Computed values

1. bare Cu(100) substrate, ordered monolayer of the carboxylic acid C5H10O2 (R-COOH → RCOO* + ½ H2, R = butyl), coverage 3.94 molecules nm⁻², 1 per surface cell: BEEF-vdW on rev-vdW-DF2 geometries (remark: this kind of calculation missed its lab check; such changes were mostly too negative) change in work function on coating -0.68 eV